Simulation summary

Calculations on AgHfVO5 [C2/c] with DFT-r2SCAN yield a mean Bader basin volume (Ag) of 20.3 Å³, a mean Bader basin volume (Hf) of 10.0 Å³, a mean Bader basin volume (V) of 7.5 Å³ and a mean Bader basin volume (O) of 15.2 Å³.

With DFT-HSE06, we obtain for InCrO4 [Cmcm] a calculated band gap of 2.3 eV.

Calculations on FrWCl6 [C2/c] with r2SCAN+U+rVV10 yield a field gradient Vzz (Fr) of -5.67 ×10²¹ V/m², a field gradient's asymmetry (Fr) of 0.05, a field gradient Vzz (W) of 28.7 ×10²¹ V/m² and a field gradient's asymmetry (W) of 0.65.

With r2SCAN+U shifted to the HSE06 gap, we obtain for Ag2ZnMnO4 [P2/m] a calculated onset above band gap of 0.50 eV, an onset of direct absorption at 10 per μm of 2.32 eV, a direct absorption at 589 nm of 0.12 per μm and an efficiency of an ideal solar cell 0.5 μm thick by direct absorption of 14.3 %.

Calculations on Au5Al2 [C2/c] with DFT-r2SCAN yield a reflectance (450 nm) of 65 %, a reflectance (550 nm) of 70 %, a reflectance (633 nm) of 74 % and a reflectance (650 nm) of 75 %.

Calculations on Cs3RbNp2Te6 [C2/m] with r2SCAN+rVV10 shifted to the HSE06 gap yield a refractive index at 589 nm (nearly perpendicular to the ab plane) of 2.42, a refractive index at 589 nm (at 10° from a) of 2.63 and a refractive index at 589 nm (at 6° from b) of 2.80.

With DFT-r2SCAN, we obtain for TaNbPd6 [Pmm2] a volume of 15 Å³/atom.

With DFT-r2SCAN, we obtain for MnGaSn [I4/mmm] a states at Fermi level with spin-orbit coupling of 0.45 per eV per atom.

With r2SCAN+rVV10, we obtain for C18H12Fe2O7S [P-1] a nearest neighbours (H–C) of 1.08 Å, a nearest neighbours (C–O) of 1.14 Å, a nearest neighbours (C–C) of 1.39 Å, a nearest neighbours (Fe–C) of 1.74 Å and a nearest neighbours (C–S) of 1.78 Å.

Calculations on CePd2Ge2 [I4/mmm] with DFT-r2SCAN yield a width of hyperbolic range of 0.00 eV and a mean interband ε2 from 800 to 2500 nm of 33.

With r2SCAN shifted to the HSE06 gap, we obtain for KSi2O4(OH) [C2/m] a refractive index at long wavelengths of 1.50, an electronic permittivity of 2.25, a refractive index at 589 nm of 1.51, a birefringence at long wavelengths of 0.035, a birefringence at 589 nm of 0.036 and a Abbe number of 82. As measured, KSi2O4(OH) (orthorhombic) has a refractive index of 1.53.

Calculations on NaTl(BF4)2 [P-3] with DFT-r2SCAN yield a distance to the next valence band of 1.16 eV.